orthorhombic CuMnSnS<sub>4</sub> [Imma] was studied in r²SCAN, where its rms displacement of Sn along the a axis at 298 K equals 0.096 Å, its square root of the b-axis mean-square displacement of Sn at 298 K equals 0.084 Å, its 298 K rms displacement ⟨u_c²⟩^(1/2) of tin atoms equals 0.094 Å, its rms displacement of S along the a axis at 298 K equals 0.092 Å, its square root of the b-axis mean-square displacement of S at 298 K equals 0.090 Å and its 298 K rms displacement ⟨u_c²⟩^(1/2) of sulfur atoms equals 0.095 Å.

Within r²SCAN, lithium niobite (LiNbO<sub>2</sub>) is found to have a 298 K rms displacement ⟨u_c²⟩^(1/2) of lithium atoms of 0.100 Å, an rms thermal displacement of Li atoms normal to the c axis at 298 K of 0.119 Å, a 298 K rms displacement ⟨u_c²⟩^(1/2) of niobium atoms of 0.051 Å, an rms thermal displacement of Nb atoms normal to the c axis at 298 K of 0.043 Å, a 298 K rms displacement ⟨u_c²⟩^(1/2) of oxygen atoms of 0.063 Å and an rms thermal displacement of O atoms normal to the c axis at 298 K of 0.064 Å.

Within r²SCAN, tetragonal Ba<sub>2</sub>ZnGe<sub>2</sub>OS<sub>6</sub> [P-42<sub>1</sub>m] is found to have a 298 K rms displacement ⟨u_c²⟩^(1/2) of oxygen atoms of 0.107 Å, an rms thermal displacement of O atoms normal to the c axis at 298 K of 0.119 Å, a 298 K rms displacement ⟨u_c²⟩^(1/2) of sulfur atoms of 0.103 Å and an rms thermal displacement of S atoms normal to the c axis at 298 K of 0.115 Å.

monoclinic Ba<sub>2</sub>CaCuMn<sub>2</sub>F<sub>14</sub> [C2/c] was studied in r²SCAN+U, where its rms displacement of F along the a axis at 298 K equals 0.119 Å, its square root of the b-axis mean-square displacement of F at 298 K equals 0.117 Å and its 298 K rms displacement ⟨u_c²⟩^(1/2) of fluorine atoms equals 0.122 Å.